{"compound": "hexagonal La2O3", "space_group": "P-3m1", "system": "vacancy of O, in its lowest form at each charge", "method": "DD-r2SCAN", "remark": "not checked against measurements", "lowest principal value of the elastic dipole (positive if it expands the crystal) (charge 0) [eV]": 5.1, "middle principal value of the elastic dipole (positive if it expands the crystal) (charge 0) [eV]": 5.9, "highest principal value of the elastic dipole (positive if it expands the crystal) (charge 0) [eV]": 5.9}
{"compound": "removal of one chlorine atom from an isolated InCl(OH)2 molecule to leave In(OH)2", "method": "PBE0-D3(BJ)//ωB97X-D3(BJ)", "remark": "not checked against measurements", "bond dissociation energy at 0 K [eV]": 3.69}